- (110)-oriented α-potassium borohydride surface (F-43m), 9.5-Å-thick slab: DFT-r2SCAN electron affinity 0.7 eV